First-principles data

[PBEsol] titanium oxide (TiO2) in Pnma, orthorhombic, (010) surface plane, 3.7 Å thick: E_surf = 0.38 J m⁻² [expt.: TiO2 (rutile, P42/mnm): mean surface energy 2.2 J/m² (calorimetry)]
[MACE-MPA-0 (machine-learned potential)] scandium titanium nitride (ScTiN2) in Pmmn, orthorhombic, (010) surface plane, 4.4 Å thick: E_surf = 1.38 J m⁻²
[PBE] tungsten molybdenum silicide (WMo2Si6) in C222, orthorhombic, (001) surface plane, 19.6 Å thick (remark: doubtful: it includes the strain energy of another functional's geometry): E_surf = 1.93 J m⁻²
[PET-OMat-S (machine-learned potential)] palladium indium antimonide (Pd2InSb) in Pmn21, orthorhombic, (100) surface plane, 5.9 Å thick: E_surf = 0.79 J m⁻²